Calculations on MoRhCu2 in No. 123 with DFT-PBEsol yield an in-plane ρλ product of 5.654 10⁻¹⁶ Ω m² and a ρ × λ parallel to the c axis of 9.035 10⁻¹⁶ Ω m². Calculations on CuSc2ZrO in No. 123 with DFT-PBEsol yield an in-plane ρλ product of 19.15 10⁻¹⁶ Ω m², a ρ × λ parallel to the c axis of 10.51 10⁻¹⁶ Ω m², a Poisson's ratio (Hill) of 0.249, a longitudinal wave speed c_L in a polycrystal of 6.495 km s⁻¹, a polycrystalline transverse sound velocity of 3.753 km s⁻¹ and a Debye temperature Θ_D from the average sound velocity of 493.6 K. With DFT-PBEsol, we obtain for Ba2SrGa2 in No. 164 an in-plane ρλ product of 30.40 10⁻¹⁶ Ω m², a ρ × λ parallel to the c axis of 25.93 10⁻¹⁶ Ω m², a Poisson's ratio (Hill) of 0.297, a longitudinal wave speed c_L in a polycrystal of 2.586 km s⁻¹, a polycrystalline transverse sound velocity of 1.389 km s⁻¹ and a Debye temperature Θ_D from the average sound velocity of 139.5 K. Calculations on SrNiSi2 in No. 166 with DFT-r2SCAN yield an in-plane ρλ product of 15.12 10⁻¹⁶ Ω m² and a ρ × λ parallel to the c axis of 28.09 10⁻¹⁶ Ω m². With DFT-PBEsol, we obtain for MgYCu2 in P4/mmm (on the lattice of MgScCu2) an in-plane ρλ product of 10.61 10⁻¹⁶ Ω m² and a ρ × λ parallel to the c axis of 8.704 10⁻¹⁶ Ω m². Calculations on LaCuIn3 in No. 107 with DFT-PBEsol yield an in-plane ρλ product of 18.44 10⁻¹⁶ Ω m², a ρ × λ parallel to the c axis of 22.95 10⁻¹⁶ Ω m², a Poisson's ratio (Hill) of 0.314, a longitudinal wave speed c_L in a polycrystal of 3.788 km s⁻¹, a polycrystalline transverse sound velocity of 1.971 km s⁻¹ and a Debye temperature Θ_D from the average sound velocity of 230.2 K. Calculations on TaNiCu2 in No. 123 (lattice fixed to that of TaNiAl2) with DFT-r2SCAN yield an in-plane ρλ product of 7.855 10⁻¹⁶ Ω m² and a ρ × λ parallel to the c axis of 11.94 10⁻¹⁶ Ω m². Calculations on TaRhNi2 in No. 119 with DFT-r2SCAN yield an in-plane ρλ product of 11.07 10⁻¹⁶ Ω m² and a ρ × λ parallel to the c axis of 11.98 10⁻¹⁶ Ω m².